- trigonal Y₃SbP₂ (space group P3̄m1, trigonal): DFT (r2SCAN) ε_2^inter(0.5 eV) 4.7, ε_2^inter(0.75 eV) 8.8, ε_2^inter(1 eV) 7.8, ε_2^inter(1.25 eV) 7.9, ε_2^inter(1.5 eV) 8.9, ε_2^inter(2 eV) 12
- tetragonal Sn₆Fe₄Mg (space group I4̄2m, tetragonal): DFT (r2SCAN) atomic volume 19.8 Å³ per atom
- tetragonal Al₃Ru₂Co (space group P4/mmm, tetragonal): DFT (r2SCAN) logarithmic volume derivative of the magnetic moment 6.41, modulus of hydrostatic compression 197 GPa
- Sn3P4 (space group R-3m): r2SCAN+rVV10 N(E_F) 0.21 per eV per atom